Simulation summary

With r2SCAN, we obtain for HfLaNaO4 (P4/nmm, No. 129) a ΔH_f of -3.30 eV/atom. Calculations on HfTe2Se (P21/m, No. 11) with r2SCAN+D3(BJ) yield a mean atomic volume of 26.6 Å³ per atom.